First-principles data

1. wurtzite aluminum nitride [P6_3mc, no. 186], Mg_Al–Y_Al pair, charge -1, atom: N with 2 Al at 1.81 Å, 1 Mg at 2.03 Å and 1 Y at 2.12 Å, 2.0 Å from the defect: r²SCAN ground-state partial charge on nitrogen from Bader analysis -2.22 e, change in N Bader charge relative to the perfect crystal 0.18 e
2. pristine Al(111), ordered monolayer of the thiol C10H5F17S (R-SH → RS* + ½ H2, R = 1H,1H,2H,2H-perfluorodecyl): rev-vdW-DF2 (remark: not checked against measurements; a thicker slab binds a little more weakly; a small difference, which magnifies errors) energy change per molecule added on taking the packing density from 2.42 to 2.90 per nm² (negative if energy is released) -1.3 eV, energy change per molecule added on taking the packing density from 2.90 to 3.63 per nm² (negative if energy is released) -2.0 eV
3. a 6-layer stack of MoS2 in AbA BcB AbA CaC AbA BcB stacking, sites lettered from the bottom, anions in capitals: r2SCAN+rVV10 (remark: not checked against measurements) calculated energy gap 1.1 eV
4. bare Ru(0001), band of the symmetric Si-C stretch of CH3 bonded to Ru and Si (one mode per cell) at the reacting site before the step Cl* + SiMe3* → SiMe3Cl (earlier: SiMe3Cl dissociates at its bond to Cl), 1.0 nm² cell: GGA-PBEsol (remark: not checked against measurements) IR intensity per cell with the field normal to the surface 0.7 km/mol
5. tetragonal tungsten disilicide (WSi2) [I4/mmm, no. 139], Cd_Si defect, rich limits set by the pure elements or spontaneous vacancies, ignoring other compounds: RPBE on r2SCAN geometries (remark: not checked against measurements; may not be converged with the cell's size) solution energy of Cd under W-rich conditions, relative to bulk Cd 2.21 eV, solution energy of Cd under Si-rich conditions, relative to bulk Cd 2.67 eV
6. oxidative addition reaction RhCl(CO)2 + PH3 → RhH(PH2)Cl(CO)2 in the gas phase: r2SCAN-D4//ωB97X-D3(BJ) (remark: the same calculation in ωB97M-V missed its lab check on transition metals' reaction enthalpies; a species has a lower, rearranged form; the bond is only partly broken in the product) enthalpy change of the reaction at 298 K -51.4 kJ mol⁻¹
7. INT3 of HF2⁻ attack on the Si-N bond of the Si₃N₄ cluster model Si(NH2)2(OH)-NHSiH3 in aqueous solution, 2 further explicit waters, etchant at 1 mol/L, associative path; at this point: adduct: B3LYP-D4/C-PCM d(Si–N) for the bond to the leaving group 1.997 Å
8. clean (111) face of In2O3 in the bixbyite structure, etch step *InCl + HCl(g) → *InCl-Cl + H (on 1 O) (HCl splitting its H-Cl bond; once the site has reacted with 1 HCl), 1.78 nm² cell: HSE06-D3(BJ)//r2SCAN+rVV10 (remark: not checked against measurements) adsorption energy ΔE_ads of the unreacted species (more negative = more strongly bound) -0.39 eV
9. fluorinated beta-Ga2O3(010), 11.6 F/nm², ligand transfer F* + PCl3 → Cl* + PFCl2, which hands Cl to a top Ga atom (originally bonded to 3 F and 2 O), 1.37 nm² cell: RPBE//r2SCAN+rVV10 (remark: not checked against measurements; the surface is metastable, as it has a lower form) adsorption energy E_ads prior to reaction, with negative values for exothermic adsorption 0.27 eV, E_rxn, isolated reactants to isolated products -0.37 eV, ΔE_rxn (separated reactants → adsorbed products, before desorption) 0.09 eV, desorption energy (E_des) of the gas-phase product -0.46 eV, energy change of reaction at infinite separation of reactants and products, using the lowest-energy form of the surface found -0.45 eV
10. amorphous 5:1:3 indium-gallium-zinc oxide, O atom (bonded to 1 Ga and 3 Zn; 3.07 Å from the defect) at an O vacancy holding one H (charge -1; as H on metal; the missing O was bonded to 1 In, 1 Ga and 1 Zn; nearest metals Zn at 1.5 Å, In at 2.1 Å, Ga at 2.5 Å, Zn at 3.3 Å and Zn at 3.4 Å): r²SCAN (remark: such values missed their lab check; a learned potential made the glass; it may ionize in a larger cell; metals trap two of the electrons, and in HSE06 such forms are almost never as stable as charge +1) nuclear quadrupole coupling constant C_Q of ¹⁷O 2.80 MHz, η (EFG) 0.24
11. wurtzite zinc oxide, P_O defect, net spin 0 μB at charge +5 and 1 μB at charge +4, in a metastable form at charge +5: r²SCAN (remark: it has rearranged away from the named sites; the same atoms are lower as another defect; one charge is never the lowest (negative U); an unsure charge correction) ΔQ (+5/+4) 6.36 amu^½ Å, peak atomic displacement for the +5/+4 charge-state pair 0.52 Å
12. wurtzite AlN(0001) capacitor with short-circuited Pt(111) electrodes, 8 cation planes thick, fcc Pt strained to fit the film, abrupt single-domain model, with 1/3 N removed for each outermost cation at its top interface, polarized toward the top interface: r2SCAN+rVV10 (remark: not checked against measurements; an electrode reconstructed) out-of-plane internal field E_int in the film (positive if parallel to the polarization) -11.4 MV/cm
13. bare (10-10)-oriented GaN surface, ordered monolayer of the sulfonic acid C10H5F17O3S (R-SO3H → RSO3* + H*, R = 1H,1H,2H,2H-perfluorodecyl, H* on a surface anion), 3.04 molecules per nm², 1 per cell: optB88-vdW on rev-vdW-DF2 geometries (remark: this kind of calculation missed its lab check; such changes were mostly too negative) ΔΦ (vacuum level shift, no band bending) 0.37 eV
14. amorphous 2:1:1 indium-gallium-zinc oxide, O atom (bonded to 4 In; 3.34 Å from the defect) at an O vacancy holding one H (charge -1; as H on metal; the missing O was bonded to 1 In, 2 Ga and 1 Zn; nearest metals Ga at 1.6 Å, Ga at 1.6 Å, Zn at 2.1 Å, In at 2.1 Å and In at 3.7 Å): LAK on r2SCAN geometries (remark: such values missed their lab check; a learned potential made the glass; it may ionize in a larger cell; metals trap two of the electrons, and in HSE06 such forms are almost never as stable as charge +1) nuclear quadrupole coupling constant C_Q of ¹⁷O -2.35 MHz
15. SiO2(101) (α-cristobalite, 4.9 single silanols/nm²), reaction B-O-H* + SiCl4 → B-O-SiCl3* + HCl (next cycle's ligand exchange; following O-H* + BCl3 → O-BCl2* + HCl and then O-BCl2* + H2O → O-BCl(OH)* + HCl and then O-BCl(OH)* + H2O → O-B(OH)2* + HCl; the grafted B is bonded to one O of the surface), 1.63 nm² cell: transition-state theory on RPBE//r2SCAN+rVV10 (remark: r2SCAN+rVV10 missed its lab check on barriers) log10 reaction rate (s⁻¹ per free site, from the gas, 1 Torr, 100 °C) -18.2, log10 reaction rate (s⁻¹ per free site, from the gas, 1 Torr, 200 °C) -14.1, log10 reaction rate (s⁻¹ per free site, from the gas, 1 Torr, 300 °C) -11.5, log10 reaction rate (s⁻¹ per free site, from the gas, 1 Torr, 400 °C) -9.6
16. aqueous-phase reaction of F⁻ with SiH2(SiH3)-SiH3 (Si cluster model) that breaks the Si-Si bond, 4 further explicit waters, etchant at 1 mol/L, associative path: DLPNO-CCSD(T)/CBS//B3LYP-D4 plus ωB97M-V/SMD solvation (remark: this method missed its lab check) G_rel of the product complex (25 °C, reference: infinitely separated reactants) -18.8 kJ mol⁻¹
17. Ga-Zn-O in the amorphous phase (Ga:Zn at. ratio 2:1), Ga atom (bonded to 4 O; 3.31 Å from the defect) at an O vacancy (charge 0; the missing O was bonded to 2 Ga and 1 Zn; nearest metals Ga at 1.4 Å, Ga at 1.6 Å, Zn at 2.4 Å, Ga at 3.1 Å and Ga at 3.3 Å): HSE06 on r2SCAN geometries (remark: such values missed their lab check; a learned potential made the glass) C_Q (e²qQ/h) of ⁷¹Ga -16.6 MHz
18. zinc-blende ZnS, Zn-site B: DD-RSH-CAM distance between B and its nearest neighbor S in the +1 charge state 1.98 Å, off-center displacement of B (charge state +1) 0.01 Å, distance between B and its nearest neighbor S in the 0 charge state 1.88 Å, off-center displacement of B (charge state 0) 0.75 Å, distance between B and its nearest neighbor S in the -1 charge state 1.89 Å, off-center displacement of B (charge state -1) 1.14 Å
19. rock-salt MgO co-substituted on the Mg site by 1 B and 1 Li in 16 formula units, lowest arrangement found, stress-free, space group Cm: r2SCAN+rVV10 (remark: not checked against measurements) O weight at the valence band maximum (VBM) 0.97, normalised weight w_O at the conduction band edge 0.49, normalised weight w_Mg at the conduction band edge 0.41, normalised weight w_B at the conduction band edge 0.09
20. cubic titanium nitride (TiN) [Fm-3m, no. 225], open-type step running in the [11-2] direction on the (111) facet with titanium termination, unreconstructed, one layer high: r2SCAN+rVV10 on rescaled PBEsol geometries (remark: this method missed its lab check; run without spin, though a magnetic state lies lower; the unreconstructed terrace may be unstable against steps; a single point with large forces left, so relaxing it would change the energy) isolated-ledge energy per unit length extrapolated from vicinal surfaces with 4.5–13.4 Å wide terraces -224.8 meV/Å
21. an Al vacancy near the interface of Al2O3 on Al0.25Ga0.75N(0001), 3.4 Å into the Al0.25Ga0.75N from interface 1, the Ga face, (0001), of Al0.25Ga0.75N against Al2O3, at a site bonded to 4 N, Fermi level at the VBM of Al0.25Ga0.75N, against fcc Al: HISS (remark: one site in one model; a broken-symmetry spin state; a hybrid's energy for a metal is a doubtful reference; not checked against measurements) E_form(q = +1) 8.27 eV
22. reactant complex of the gas-phase reaction MoO2Br2 + Si(OH)3(Si(OH)3) → MoO2(Si(OH)3)Br + SiBr(OH)3, singlet; second reactant: a molecular model of an oxygen vacancy, which is an Si-Si bond; surface modeled: silica: r2SCAN-D4//ωB97X-D3(BJ) (remark: not checked against measurements) enthalpy relative to the separated reactants at 298 K -62.2 kJ mol⁻¹
23. clean (0001) surface of β-Si3N4, F atom (in C2F3; bonded to C; F-C 1.31 Å) of reacted hexafluorobutadiene (split into C2F3 (on N and Si), C2F2 (on N and Si) and F (on Si)), coverage 0.67 per nm²: r2SCAN+rVV10 (remark: the surface is metastable, as it has a lower form; other products may be lower) height above the topmost non-hydrogen atom of the adsorbate-free surface 2.0 Å
24. the second transition state in the aqueous oxidation of the Si-Si bond of Si(OH)F-Si on an edge of a ten-atom cage cut from silicon and capped with H, as on a (100) face (a cluster model of silicon) by H2O2 with HF, 3 further explicit waters, etchant at 1 mol/L, its parts already together, multistep oxidation; at this point: Si-O forms, Si-Si breaks, O-O breaks and H transfer: B3LYP-D4/C-PCM Si–Si distance to the leaving group 2.479 Å, imaginary frequency magnitude 172 cm^-1
25. corundum (alumina), Rh_i defect, in its lowest form at each charge: r²SCAN (remark: not checked against measurements) minimum eigenvalue of the elastic dipole tensor P(q = +3), electron chemical potential at the VBM (positive for a defect that expands the host) 14.0 eV, middle principal elastic dipole moment at charge +3, Fermi level at VBM (sign convention: positive expands the crystal) 14.0 eV, highest elastic dipole principal value for the defect with charge +3, Fermi level at the top of the valence band (expansion positive) 58.7 eV
26. a single W adatom on Mo(110) with Pb in a quarter of its top layer: RPBE (remark: the same calculation in r2SCAN+rVV10 missed its lab check on metal adatoms; the adatom is metastable, as it's lower once it enters or rearranges the surface; the added element's arrangement is assumed) adatom binding energy relative to the free atom (negative = bound) -5.232 eV
27. cubic aluminum arsenide (AlAs) [F-43m, no. 216], under a constant hydrostatic tension of 2 GPa, in tension along [100], other stresses relaxed, stress and strain counted from the hydrostatic state: r²SCAN smallest Christoffel matrix eigenvalue ρv² over all directions at 30% tensile strain 4.2 GPa
28. Ga-Zn-O in the amorphous phase (Ga:Zn at. ratio 1:5), Zn atom (bonded to 4 O; 2.42 Å from the defect) at an O vacancy (charge +2; the missing O was bonded to 1 Ga and 3 Zn; nearest metals Zn at 2.2 Å, Zn at 2.4 Å, Zn at 2.8 Å, Ga at 2.9 Å and Ga at 3.1 Å): r²SCAN (remark: such values missed their lab check; a learned potential made the glass; includes a lasting rearrangement of the glass) nuclear quadrupole coupling constant C_Q of ⁶⁷Zn 23.4 MHz, η (EFG) 0.35
29. OsSi [Pm-3m], free-standing 0.76 nm thick (111) film, 9 atomic layers, both faces Si-terminated, 300 K, current along [10-1]: RPBE on rescaled r2SCAN geometries (remark: not checked against measurements) ballistic electrical conductance per unit width with a rigid -0.2 eV shift of the Fermi level 7.93 G₀/nm, ballistic electrical conductance per unit width with a rigid -0.1 eV shift of the Fermi level 6.83 G₀/nm, ballistic electrical conductance per unit width with a rigid +0.1 eV shift of the Fermi level 5.19 G₀/nm, ballistic electrical conductance per unit width with a rigid +0.2 eV shift of the Fermi level 3.99 G₀/nm
30. As dangling-bond centre with one As, one Ga and one In neighbour near the interface of Al2O3 and As-terminated In0.5Ga0.5As(001), 1.4 Å into the In0.5Ga0.5As from interface 2, the lower As-terminated (001) face of In0.5Ga0.5As against Al2O3, total charge 0, reaction: As-H → H in one of that atom's back bonds: RPBE (remark: one path at one site in one model; the bonds that change differ from those named; not checked against measurements) energy of the transition state relative to the neutral passivated site alone 0.71 eV, energy of the final state relative to the neutral passivated site alone -0.51 eV
31. two-HF pathway for Ge–Si cleavage in the Ge(SiH3)(OH)2-SiH3 model of SiGe in aqueous solution, 3 further explicit waters, etchant at 1 mol/L, its parts already together, direct path with no adduct: r2SCAN-D4/SMD//B3LYP-D4 (remark: this method missed its lab check) Gibbs free energy of the reactant complex relative to the separated reactants at 25 °C 10.0 kJ mol⁻¹
32. N-doped 180° (010) domain wall (N on the O site) in the polar orthorhombic Pca2_1 phase of HfO2, with the tetragonal pattern kept and the polar layers in register, at -2% biaxial strain across the polar axis, charge -1, defect at (0.25, 0.75, 0.25) of the non-polar parent's cell, 3-fold O site, one defect per 52 Å² of wall, wall moving with oxygen staying in its cation tetrahedron: LDA on r2SCAN+rVV10 geometries (remark: not checked against measurements; the wall slides freely from some places; uncorrected for its images' field, which can attract the wall) overall energy barrier for the domain wall to pass the defect, easier direction 0.572 eV, overall barrier to wall passage through the defect, higher-barrier direction 0.576 eV